We ran HSEsol on IrPtCo6Ni2 (Pm) and found that its cell volume per atom is 12.2 Å³ per atom.

When the (100) face of SrRuPF (P4/nmm) (6.0 Å slab) is calculated with PET-MAD-S 1.6 (machine-learned potential), the γ$_{surf}$ is 1.36 J/m^2.